{"formula": "TlZnCrCl6", "sg": "P312", "xc": "r²SCAN+U+rVV10", "Cr spin moment magnitude (with SOC) [Bohr magnetons]": 2.74}
{"formula": "C10H8N2O", "sg": "No. 2", "xc": "r²SCAN+rVV10", "energy above the ground-state hull [meV per atom]": 287, "cohesive energy per atom [eV/atom]": 5.16, "crystallographic density D_x [g/cm³]": 1.39}
{"formula": "RbNa2BiI6", "sg": "No. 146", "xc": "r²SCAN+rVV10", "energy above the ground-state hull [meV per atom]": 42, "cohesive energy per atom [eV/atom]": 2.54, "crystallographic density D_x [g/cm³]": 4.36, "E_form (SOC) [eV/atom]": -1.064}
{"formula": "PdAuBr4", "sg": "P-1", "xc": "r²SCAN+rVV10", "Au spin moment magnitude (with SOC) [Bohr magnetons]": 0.29}
{"formula": "Ba2Ir7O18", "sg": "No. 2", "xc": "r2SCAN", "maximum spin moment within an atomic sphere [Bohr magnetons]": 0.32}
{"formula": "SrCmIO6", "sg": "No. 163", "xc": "r2SCAN", "V_zz(Sr) [×10²¹ V/m²]": 1.98, "Sr quadrupolar asymmetry parameter η_Q": 0.00, "Sr quadrupolar coupling constant C_Q (absolute value) [MHz]": 14.6, "highest Sr NQR frequency [MHz]": 2.43, "V_zz(I) [×10²¹ V/m²]": 0.83, "I quadrupolar asymmetry parameter η_Q": 0.03}
{"formula": "ordered GaAl2O5", "sg": "No. 58", "xc": "HSE06", "calculated smallest direct gap [eV]": 5.72, "calculated band-gap energy (incl. SOC) [eV]": 5.66}
{"formula": "ErRe2", "sg": "No. 194", "xc": "r2SCAN", "Er 5d orbital occupancy per atom": 2.2, "DOS-weighted average of E − E_F over occupied Er 5d states [eV]": -2.39, "Re 5d orbital occupancy per atom": 5.9, "DOS-weighted average of E − E_F over occupied Re 5d states [eV]": -2.82}
{"formula": "Sc2Zn5Sn", "sg": "No. 63", "xc": "r2SCAN", "PDOS(E_F) of scandium 3d orbitals per eV per atom of Sc": 0.85, "PDOS(E_F) of zinc 3d orbitals per eV per atom of Zn": 0.008, "PDOS(E_F) of tin 5s orbitals per eV per atom of Sn": 0.005, "PDOS(E_F) of tin 5p orbitals per eV per atom of Sn": 0.12}
{"formula": "TlCoInCl6", "sg": "No. 5", "xc": "r²SCAN+U+rVV10", "calculated smallest direct gap [eV]": 2.90, "calculated band-gap energy (incl. SOC) [eV]": 2.87}
{"formula": "BiAuS2", "sg": "P1", "xc": "r²SCAN+rVV10 shifted to the HSE06 gap", "calculated onset energy in excess of the band gap E_g [eV]": 0.13, "threshold energy for direct absorption of 10 per micrometer [eV]": 2.23, "direct optical absorption coefficient α at λ = 589 nm [per μm]": 7.6, "η_max of an ideal 0.5 μm thick solar cell (direct transitions only) [%]": 27.9}
{"formula": "TiPdAgAl", "sg": "F-43m", "xc": "r2SCAN", "R(450 nm) [%]": 43, "R(550 nm) [%]": 41, "R(633 nm) [%]": 46, "R(650 nm) [%]": 48}
{"formula": "Rb2Au2P2S6", "sg": "No. 12", "xc": "r²SCAN+rVV10", "avg. Bader vol. (Rb) [Å^3]": 26.4, "avg. Bader vol. (Au) [Å^3]": 27.6, "avg. Bader vol. (P) [Å^3]": 11.0, "avg. Bader vol. (S) [Å^3]": 28.2}
{"formula": "Ca2MgNpO6", "sg": "No. 14", "xc": "r2SCAN", "conduction-band effective mass 15° off the bc-plane normal [m₀]": 11, "electron effective mass m_e* at 15° from c [m₀]": 19, "electron effective mass along b [m₀]": 20}
{"formula": "Ac2NpO5", "sg": "No. 15", "xc": "r²SCAN+U", "first-neighbor distance r(Np–O) [Å]": 2.19, "first-neighbor distance r(Ac–O) [Å]": 2.43}
{"formula": "ZrTiNb4", "sg": "P2/m", "xc": "r2SCAN", "interband imaginary permittivity ε″ at 3 eV": 16, "interband imaginary permittivity ε″ at 5 eV": 15}
{"formula": "Au6AlGe2", "sg": "No. 12", "xc": "r2SCAN", "PDOS(E_F) of gold 5d orbitals per eV per atom of Au": 0.097, "PDOS(E_F) of aluminum 3p orbitals per eV per atom of Al": 0.35, "PDOS(E_F) of germanium 4s orbitals per eV per atom of Ge": 0.070, "PDOS(E_F) of germanium 4p orbitals per eV per atom of Ge": 0.46}
{"formula": "Mg12In6Al", "sg": "No. 148", "xc": "r2SCAN", "density of states at the Fermi level [per eV per atom]": 0.37}
{"formula": "ZrTi2Sb", "sg": "No. 63", "xc": "r2SCAN", "remark": "metallic, and in good metals electrons carry most of the heat", "Pugh's ratio B/G": 2.78, "speed of sound (longitudinal) [km s⁻¹]": 5.19, "transverse wave speed c_T [km s⁻¹]": 2.56, "average speed of sound [km s⁻¹]": 2.87, "characteristic Debye temperature Θ [K]": 315, "κ_min [W m-1 K-1]": 0.78}
{"formula": "C10H20N4O3", "sg": "No. 2", "xc": "r²SCAN+rVV10 shifted to the HSE06 gap", "long-wavelength limit of the optical refractive index n_∞": 1.62, "clamped-ion dielectric permittivity ε(∞)": 2.61, "589 nm refractive index": 1.63, "optical birefringence (λ → ∞)": 0.102, "birefringence Δn at 589 nm": 0.110, "V_d": 53}
{"formula": "Sc4InC2As", "sg": "No. 187", "xc": "r2SCAN", "mean imaginary part of the interband dielectric function from 800 to 2500 nm": 14}
{"formula": "Sc12Ni5Sb", "sg": "No. 71", "xc": "r2SCAN", "electronic density of states N(E_F) with SO coupling [per eV per atom]": 0.79}
{"formula": "La3Rh2Ag2Si4", "sg": "No. 71", "xc": "r2SCAN", "plasma energy [eV]": 3.10, "root-mean-square Fermi velocity [×10⁵ m/s]": 3.61, "ρ_0λ product [×10⁻¹⁶ Ω m²]": 20.0, "ω_p,min [eV]": 2.94, "highest plasma frequency ω_p in any direction [eV]": 3.35, "resistivity scaling figure of merit ρλ for the best axis [×10⁻¹⁶ Ω m²]": 16.3}
{"formula": "Pt2RhSb", "sg": "Cmmm", "xc": "r2SCAN", "Sb 5p orbital occupancy per atom": 3.0, "DOS-weighted average of E − E_F over occupied Sb 5p states [eV]": -5.64}
{"formula": "C10H10Cl2N2O", "sg": "No. 2", "xc": "HSE06", "calculated band gap E_g [eV]": 4.76}
{"formula": "double perovskite Ba2LuIrO6", "xc": "r2SCAN", "Pugh's ratio B/G": 1.86, "speed of sound (longitudinal) [km s⁻¹]": 5.62, "transverse wave speed c_T [km s⁻¹]": 3.15, "average speed of sound [km s⁻¹]": 3.50, "characteristic Debye temperature Θ [K]": 430, "κ_min [W m-1 K-1]": 1.1}
{"formula": "Ac2NiCoO6", "sg": "No. 148", "xc": "r²SCAN+U shifted to the HSE06 gap", "long-wavelength limit of the optical refractive index n_∞": 3.03, "clamped-ion dielectric permittivity ε(∞)": 9.18, "589 nm refractive index": 2.83, "optical birefringence (λ → ∞)": 0.006, "birefringence Δn at 589 nm": 0.018, "threshold energy for direct absorption of 1 per micrometer [eV]": 1.78}
{"formula": "PrFeSb3", "sg": "No. 57", "xc": "r2SCAN", "Pr 5d orbital occupancy per atom": 2.3, "DOS-weighted average of E − E_F over occupied Pr 5d states [eV]": -2.62, "Fe 3d orbital occupancy per atom": 6.8, "DOS-weighted average of E − E_F over occupied Fe 3d states [eV]": -2.66, "Sb 5s orbital occupancy per atom": 1.7, "DOS-weighted average of E − E_F over occupied Sb 5s states [eV]": -9.45}
{"formula": "Sc8BiSb5", "sg": "No. 82", "xc": "r2SCAN", "net magnetic moment μ [μ_B/atom]": 0.42}
{"formula": "CaCo2O4", "sg": "No. 63", "xc": "r²SCAN+U", "volume per atom [Å³ per atom]": 10.4}
{"formula": "LaAu6Zn6", "sg": "Immm", "xc": "r2SCAN", "nearest-neighbour Zn–Zn distance [Å]": 2.59, "first-neighbor distance r(Au–Zn) [Å]": 2.68, "first-neighbor distance r(La–Au) [Å]": 3.07}
{"formula": "Sc8ZrN6", "sg": "No. 148", "xc": "r2SCAN", "avg. Bader vol. (Sc) [Å^3]": 12.1, "avg. Bader vol. (Zr) [Å^3]": 11.8, "avg. Bader vol. (N) [Å^3]": 14.4}